First-principles data

crystal; symmetry; case; theory; remark; substitutional energy [eV]
anatase hafnium oxide; -; palladium dopant on a hafnium site, -0.5% biaxial strain in the (001) plane, 1/10 doping; TPSS; doubtful: it includes the strain energy of another functional's geometry; 10.99
Ta6AuAg; Pm-3; cadmium dopant on a silver site, on 1 of 4 sublattice sites; PBEsol; -; 0.16